Calculated properties

compound, space group, case, functional, remark, result, experimental value
orthorhombic Zn2SrO3, Cmc2_1, -, DD-r²SCANH with spin-orbit coupling, -, excess of the least direct gap over the band gap by DD-r2SCANH 0.00 eV, -
chalcopyrite-type ZnGeP2, -, "gap: HSE06, wavelength: 589, thickness: 500", r²SCAN with independent particles and HSE06's gap, -, spread of the onset of absorption between polarisations 0.08 eV; absorption coefficient at 589 nm 0.00 per μm; limiting solar efficiency of a film 500 nm thick 11.7 %; electronic permittivity by independent particles 9.95, electronic permittivity = 10.07 (chalcopyrite)
ZnGa2O4(110) on ScAlN2(010) [wurtzite (10-10)], -, -, r²SCAN+rVV10, -, work of separation 2.47 J/m²; shortest distance across 1.85 Å; interface dipole 2.30 eV, -
"TiSi2(111) (Fddd) on TiSi(210), fit 2", -, -, r²SCAN+rVV10, -, work of separation 2.76 J/m²; shortest distance across 2.40 Å; contact potential 0.0839 eV, -
NdOBr(001) on InP(110), -, -, r²SCAN+rVV10, -, work of separation 0.297 J/m²; shortest distance across 3.03 Å; interface dipole -0.282 eV, -
"SrGeO3(100) on BaTe2(101), fit 2", -, -, r²SCAN+rVV10 with HSE06 band edges, -, valence offset (film less substrate) -3.58 eV; conduction offset (film less substrate) 0.608 eV, -
ZnTe(110) on AlP(110), -, -, r²SCAN+rVV10, -, work of separation 0.512 J/m²; shortest distance across 2.35 Å; interface dipole -0.0199 eV, -
tetragonal MoO2(100) on Mo2C(010), -, -, r²SCAN+rVV10, -, work of separation 3.49 J/m²; shortest distance across 1.98 Å; contact potential 1.94 eV, -
Fm-3m CaF2(110) on Pnma GdScO3(100), -, -, r²SCAN+rVV10, -, work of separation 1.25 J/m²; shortest distance across 2.24 Å; interface dipole -1.57 eV, -
R-3c RhF3(11-20) on P21/c ZrO2(110), -, -, r²SCAN+rVV10, -, work of separation 2.42 J/m²; shortest distance across 2.01 Å; interface dipole 2.20 eV, -
I4/mmm Ba2SnO4(001) on F-43m AlP(110), -, -, r²SCAN+rVV10 with HSE06 band edges, -, valence offset (film less substrate) -0.875 eV; conduction offset (film less substrate) 1.28 eV, -
R-3 NaBiO3(0001) on P-3m1 CaMg2As2(0001), -, -, r²SCAN+rVV10, -, work of separation 2.35 J/m²; shortest distance across 1.76 Å; interface dipole 0.528 eV, -
Ru(0001) on TiO2-ended BaTiO3(001) (cubic perovskite structure), -, -, r²SCAN+rVV10, this method failed a lab check: a work of adhesion's change between two substrates, work of separation 2.21 J/m²; work of adhesion (at most twice the metal's surface energy) 2.21 J/m²; contact angle 108 degrees, -
In0.125Ga0.875As0.9375Sb0.0625/In0.5Ga0.5P on GaAs(001), -, -, HSE06 with spin–orbit coupling, -, electron barrier from the first layer into the second 0.334 eV; hole barrier from the first layer into the second 0.633 eV; computed first layer's gap 0.974 eV; computed second layer's gap 1.94 eV, -
CaMnO3(010) on GeAsSe(001), -, -, r²SCAN+rVV10, -, work of separation 0.601 J/m²; shortest distance across 2.74 Å; interface dipole 1.56 eV, -
CaS(100) on Ca4P2O(001), -, -, r²SCAN+rVV10 with HSE06 band edges, -, valence offset (film less substrate) -1.50 eV; conduction offset (film less substrate) -0.136 eV, -
GaGeTe/MoSi2N4 vdW heterojunction, -, -, HSE06 with r²SCAN's spin-orbit shift, -, computed lower sheet's gap 2.40 eV; computed upper sheet's gap 1.58 eV, -
Hf3Ta on amorphous HfO2, -, -, r²SCAN with HSE06 band edges, a learned potential made the glass; doubtful, hole barrier 4.34 eV, -
monolayer WSi2N4 on an In(001) electrode, -, -, r²SCAN+rVV10, -, unrelaxed work of separation 0.293 J/m²; spacing 3.56 Å; work function of the contact 4.05 eV; change of vacuum level on adding the sheet -0.308 eV, -
"GaP(110) on NaF(100), fit 2", -, -, r²SCAN+rVV10 with HSE06 band edges, -, valence offset (film less substrate) 3.55 eV; conduction offset (film less substrate) -3.07 eV, -
Se(10-10) on CaF2(111), -, -, r²SCAN+rVV10 with HSE06 band edges, -, valence offset (film less substrate) 4.03 eV; conduction offset (film less substrate) -3.89 eV, -
BaB2O4(11-20) on PbSe(111), -, -, r²SCAN+rVV10 with HSE06 band edges, -, valence offset (film less substrate) -3.45 eV; conduction offset (film less substrate) 2.96 eV, -
TaAs2(20-1) on ZrN(100), -, -, r²SCAN+rVV10, -, work of separation 2.20 J/m²; shortest distance across 2.76 Å; contact potential 3.27 eV, -
P63/mmc Ho(10-10) on P63/mmc Al5C3N(0001), -, -, r²SCAN+rVV10, this method failed a lab check: work of separation, work of separation 1.44 J/m², -